Calculated properties

Task: estimate the HISS result for a regular Si atom (as a self-trapping site) near the interface of SiO2 on the polar faces of 4H-SiC (model 3) (2.6 Å into the amorphous SiO2 from interface 1, the Si face, (0001), of 4H-SiC against SiO2, at a site bonded to 4 O) (remark: one site in one model; shallow levels aren't counted).
Answer: energetically favoured defect charge q throughout the energy gap of 4H-SiC 0.00 e